Simulation summary

fluorinated β-Ga2O3(010) with 11.6×10¹⁴ F/cm², reaction Ga* + F* + Zn(C2H5)2(g) → Ga(C2H5)* + ZnF(C2H5)(g) at a top Ga atom (originally bonded to 3 F and 2 O), 1.37 nm² cell | rev-vdW-DF2//r2SCAN+rVV10 (remark: not checked against measurements; the surface is metastable, as it has a lower form) | reaction energy of the ligand's uptake: -0.53 eV
bare (10-10) face of hexagonal wurtzite ZnO, reaction Zn* + CH3SH(g) → Zn(SCH3)* + H* (on O) at a top Zn atom (originally bonded to 3 O), 1.34 nm² cell | rev-vdW-DF2//r2SCAN+rVV10 (remark: not checked against measurements) | reaction energy of the ligand's uptake: -1.86 eV
HfF4(100) with a single extra HfF4 formula unit, reaction Hf* + F* + C2H6(g) → Hf(C2H5)* + HF(g) at the added Hf atom (originally bonded to 6 F), 1.52 nm² cell | HSE06-D3(BJ)//r2SCAN+rVV10 (remark: not checked against measurements) | reaction energy of the ligand's uptake: 2.23 eV
clean MgO(100), reaction Mg(hfac)* + Hhfac(g) → Mg(hfac)2* + H* (on O) at a top Mg atom (originally bonded to 5 O), 1.41 nm² cell | rev-vdW-DF2//r2SCAN+rVV10 (remark: not checked against measurements; a state may be metastable; crowded by its periodic images) | reaction energy of the ligand's uptake: -1.17 eV